Calculated properties

hybrid DFT (HSE06) predicts that a regular Si-O bond near the interface of amorphous SiO2 on amorphous InGaZnO4 (model 2) (2.1 Å into the amorphous SiO2 from interface 1, total charge 0, reaction: Si-O + NH3 → Si-NH2 + H-O) (remark: one path at one site in one model; may include a change elsewhere in the stack; not checked against measurements) has an energy of the initial state with respect to the neutral site plus free NH$_{3}$ of 0.20 eV, an E$_{TS}$ − E(site⁰) − E(NH$_{3}$, gas) of 2.06 eV and an energy of the final state with respect to the neutral site plus free NH$_{3}$ of 0.82 eV.